Computed values

According to SG4, TaRh (P21/m) has a formation energy from the elements of -0.46 eV per atom.
According to GGA-PBEsol, monoclinic HfN₄TaZr₂ (#10) has a theoretical bandgap energy of 0.00 eV.
At the r²SCAN level, tetragonal BeMgP₄Si₂ (#82) shows an ε(0) of 10.2.
At the GGA-PBEsol level, Sc2N (P-3m1) (remark: without LO-TO splitting) shows a highest-frequency Γ mode without LO–TO splitting of 470 cm⁻¹.
According to GGA-PBEsol, RbCsGaF5 (Pmmm) has a bulk elastic modulus of 25 GPa.
At the GGA-PBEsol level, rhombohedral AlGaNP (#160) (-0.5% biaxial strain in the (0001) plane) shows a strain energy E_s of 0.563 meV/atom and an average of the two in-plane principal stresses (tension taken as positive) of -1.114 GPa.
At the SevenNet-l3i5+D3(BJ) (machine-learned potential) level, CdHgSeTe (R3m) (+3% biaxial strain in the (0001) plane) shows a min. optical phonon freq. at Γ (imag. as negative) of 18.84 cm⁻¹.
According to r²SCAN, InAuI2 (C2/m) has a directionally averaged hole effective mass (harmonic mean) of 0.241 m₀.